Calculated properties

Compound  Space group  System  Theory  Remark  Result
InBi3Te6  Cm  -  HSE06+D3(BJ)  doubtful  computed widest gap near the Fermi level 0.252 eV; computed gap between filled and empty levels 0.252 eV
VMgO3  Cmcm  Mo_{Mg}, 16.7% Mo substitution  r²SCAN  -  net spin moment of the cell 8 μB; largest spin moment on one atom 1.937 μB